monoclinic zirconia (space group P2₁/c), Os_Zr defect, charge -1, spin 1/2, about C1 symmetry, nucleus: Zr with 7 O at 2.04 to 2.29 Å, 3.34 Å from the atom with the most spin by PBEsol on HSE06 geometries (remark: hardly checked against measurements for such a metal; the isotropic part lacks core polarization) => Zr-91 spin-dipolar hyperfine constant A_dip (A∥ = A_iso + 2A_dip) -0.90 MHz
HfZrO4 (space group Pc), W on Hf's site, polar orthorhombic phase, Hf and Zr in alternate (001) planes, charge -2, spin 1, about C1 symmetry, nucleus: Zr with 7 O at 2.04 to 2.27 Å, 3.42 Å from the atom with the most spin by r2SCAN on HSE06 geometries (remark: hardly checked against measurements for such a metal; this charge is never the stable one; the isotropic part lacks core polarization; in a test radical the isotropic part was over 25% off the all-electron value) => Zr-91 spin-dipolar hyperfine constant A_dip (A∥ = A_iso + 2A_dip) 0.45 MHz